First-principles data

rSCAN predicts that TaNbGe₂Si₂ (Cm) has a Fermi-level density of states of 0.272 states/eV per atom.

r2SCAN predicts that WReO₆ (P4/mmm) (external pressure of 3 GPa) has a Fermi-level density of states of 0.166 states/eV per atom.